Compound & Case & Functional & Remark & ⟨d(Hf-O)⟩ to the surface before the kick [angstrom] & Length of the group's internal Hf-O bond before the kick [angstrom] & Length of the group's internal O-H bond before the kick [angstrom] & pre-recoil total Bader charge of the fragment [e] & Bader charge on the kicked Hf atom before the kick [e] & pre-recoil average Bader net charge of the oxygen atoms bonded to it [e] \\
\hline
a-HfO$_{2}$ with 6.7 OH nm⁻² & recoil ejection of Hf(OH) from the surface, center-of-mass impulse on Hf(OH) along the outward normal, with its Hf atom 2.22 Å below the highest atom and 6 Hf-O bonds to the substrate, cell area 1.19 nm², T = 0 K & r2SCAN meta-GGA & a learned potential made the glass & 2.18 & 2.02 & 0.96 & 1.96 & 2.65 & -1.32 \\